Simulation summary

When the reaction H2O* → OH* + H* on Ru(0001) precovered with 0.6 p-cymene per nm² (1.59 nm² cell, cymene: p-cymene) is calculated with rev-vdW-DF2, the length of the breaking O-H bond in the transition state is 1.43 Å, the absolute value of the transition-state imaginary frequency, frozen slab is 1174 cm^-1, the net Bader charge of the adsorbate at the transition state is -0.39 e and the zero-point energy correction to the forward activation energy is -0.20 eV.